Computed values

formula	symmetry	method	remark	E$_{mix}$ (ref. BaSrPdAg and BaCaPdAg, both Amm2) [meV/atom]
Ba$_3$SrCa$_2$Pd$_3$Ag$_3$	No. 5	LDA	doubtful: it includes the strain energy of another functional's geometry	1.138